Simulation summary

Task: estimate the transition-state theory on r²SCAN+rVV10 result for the reaction Ru(dmbd)(CO)3 → Ru(CO)3* + dmbd* (Ru(dmbd)(CO)3 = tricarbonyl(2,3-dimethylbutadiene)ruthenium) at a full inhibitor layer of pyridine (bound by pyridine → C5H4N* + ½ H2; 4.7 per nm²) on bare Cu(111) (1.48 nm² cell, gas at 10 Pa) (remark: not checked against measurements; a surface atom is drawn up, over an unknown barrier; from a constrained structure, not a true saddle; with estimated vibrations).
Answer: log10 of the prefactor of the reaction from the adsorbed state in s⁻¹ at 250 °C 11.1 and log10 of the rate constant from the adsorbed state in s⁻¹ at 250 °C -25.0

Q: What does transition-state theory on r²SCAN+rVV10 give for the reaction C4H12NSi* + H2O → C4H13NOSi + H* at a full inhibitor layer of bis(dimethylamino)dimethylsilane (bound by SiMe2(NMe2)2 + H* → SiC4H12N* + C2H7N; 2.0 per nm²) on amorphous TiO2 with 4.1 OH per nm² (1.46 nm² cell, gas at 10 Pa) (remark: this method missed its lab check on layers' densities and losses; one patch of a glass that a learned potential made; with estimated vibrations)?
A: The log10 of the prefactor of the reaction from the adsorbed state in s⁻¹ at 250 °C is 11.6 and the log10 of the rate constant from the adsorbed state in s⁻¹ at 250 °C is 1.0.